Computed values

| Formula | Symmetry | Method | Computed energy gap [eV] |
|---|---|---|---|
| Sn2O3 | C2/m | GW (G0W0@PBEsol) | 2.24 |